Co7ReFe8 (Cmmm), middle pair
functional: DFT-r2SCAN
mean density of states in a window of roughly ±0.4 eV centred on E_F: 0.470 states/eV per atom
spin polarisation of the electronic states near the Fermi level: -25.38 %
cell spin magnetic moment: 73.49 μB
maximum atom-resolved spin moment: 3.161 μB

Ni7AgB4 (Immm), near configuration
functional: HSE12s
mean density of states in a window of roughly ±0.4 eV centred on E_F: 0.337 states/eV per atom

Mg14GaSn (Amm2), neutral H interstitial (H_i), supercell of 32 atoms
functional: DFT-PBEsol
mean density of states in a window of roughly ±0.4 eV centred on E_F: 0.383 states/eV per atom

ZrCo5 (F-43m), Cu substituting for Co (16-fold site), 1 in 20
functional: DFT-PBEsol
mean density of states in a window of roughly ±0.4 eV centred on E_F: 1.347 states/eV per atom
spin polarisation of the electronic states near the Fermi level: -65.22 %
cell spin magnetic moment: 23.65 μB
maximum atom-resolved spin moment: 1.655 μB

Pd2SeS3 (P21)
functional: rVV10
mean density of states in a window of roughly ±0.4 eV centred on E_F: 0.223 states/eV per atom

Hf2S (P63/mmc), C-for-S substitution (C_S), sublattice concentration 1/8
functional: TM
mean density of states in a window of roughly ±0.4 eV centred on E_F: 0.371 states/eV per atom

VMoSiGe3 (Cm)
functional: DFT-PBEsol
mean density of states in a window of roughly ±0.4 eV centred on E_F: 0.353 states/eV per atom
Voigt–Reuss–Hill shear modulus: 136.7 GPa
Young's modulus (Voigt–Reuss–Hill average): 324.5 GPa
ω_max(Γ) of the simulation cell: 335.6 cm-1
alloy formation enthalpy from the Cmme parent compounds VMoGe4 and VMoSi4: 19.39 meV per atom
Poisson's ratio (Voigt–Reuss–Hill average): 0.187

TiCuAgF8 (P3m1)
functional: DFT (LDA)
mean density of states in a window of roughly ±0.4 eV centred on E_F: 0.619 states/eV per atom
spin polarisation of the electronic states near the Fermi level: -13.07 %
maximum atom-resolved spin moment: 0.155 μB

ScSe (Cmcm)
functional: DFT-r2SCAN
mean density of states in a window of roughly ±0.4 eV centred on E_F: 0.502 states/eV per atom

PtIn5 (C2/m), Hg-for-In substitution (Hg_In) (site 3 of 4), sublattice concentration 1/20
functional: DFT-HSE06
mean density of states in a window of roughly ±0.4 eV centred on E_F: 0.230 states/eV per atom

orthorhombic TiPd martensite
functional: DFT-PBEsol
mean density of states in a window of roughly ±0.4 eV centred on E_F: 1.177 states/eV per atom

CaPd6As4 (P-6m2), neutral As vacancy (V_As) (6-fold site), supercell of 33 atoms
functional: r2SCAN+D3(BJ)
mean density of states in a window of roughly ±0.4 eV centred on E_F: 0.516 states/eV per atom

Pt2CuGa (I4/mmm), neutral antisite Ga on the Cu sublattice (Ga_Cu), supercell of 32 atoms
functional: DFT-HSE06
mean density of states in a window of roughly ±0.4 eV centred on E_F: 0.189 states/eV per atom

ZrSn3Se8 (P2/m)
functional: rVV10
remark: doubtful
mean density of states in a window of roughly ±0.4 eV centred on E_F: 0.279 states/eV per atom

Cu9Al4 (P-43m), neutral Al vacancy (V_Al) (11-fold site), supercell of 52 atoms
functional: DFT-PBEsol
mean density of states in a window of roughly ±0.4 eV centred on E_F: 0.241 states/eV per atom

Pt5Cu3 (R-3m), neutral Cu vacancy (V_Cu), supercell of 32 atoms
functional: AM05
mean density of states in a window of roughly ±0.4 eV centred on E_F: 0.831 states/eV per atom

YZnGa5 (P4/mmm), neutral Y self-interstitial (Y_i), supercell of 28 atoms
functional: DFT-r2SCAN
mean density of states in a window of roughly ±0.4 eV centred on E_F: 0.317 states/eV per atom

Ba2Ir3O8 (C2/m)
functional: r2SCAN+D3(BJ)-ATM
remark: doubtful: the average over energy may be far from the value at the Fermi level itself, and can even change the other way
mean density of states in a window of roughly ±0.4 eV centred on E_F: 0.437 states/eV per atom

Ir2PtNiAl4 (P4mm)
functional: DFT-HSE06
mean density of states in a window of roughly ±0.4 eV centred on E_F: 0.191 states/eV per atom

CrPd2Au (P4/mmm), Ni-for-Cr substitution (Ni_Cr), sublattice concentration 1/8
functional: r2SCAN+rVV10
remark: doubtful
mean density of states in a window of roughly ±0.4 eV centred on E_F: 0.846 states/eV per atom
spin polarisation of the electronic states near the Fermi level: 47.57 %

AgAl (P21/m), neutral antisite Al on the Ag sublattice (Al_Ag) (site 1 of 2), supercell of 32 atoms
functional: r2SCAN+rVV10
mean density of states in a window of roughly ±0.4 eV centred on E_F: 0.231 states/eV per atom

RuPtZnAl (F-43m), neutral Al vacancy (V_Al), supercell of 32 atoms
functional: r2SCAN+SOC
mean density of states in a window of roughly ±0.4 eV centred on E_F: 0.462 states/eV per atom

Mg3Gd (Fm-3m), neutral Mg-on-Gd antisite, 32-atom cell
functional: DFT-r2SCAN
remark: not the ground state
mean density of states in a window of roughly ±0.4 eV centred on E_F: 0.460 states/eV per atom
spin polarisation of the electronic states near the Fermi level: -3.46 %
cell spin magnetic moment: 52.71 μB
maximum atom-resolved spin moment: 7.331 μB

Ba3SrPt4In8 (Cm)
functional: DFT-PBEsol
mean density of states in a window of roughly ±0.4 eV centred on E_F: 0.442 states/eV per atom
alloy formation enthalpy from the Cmcm parent compounds BaPtIn2 and SrPtIn2: 3.547 meV per atom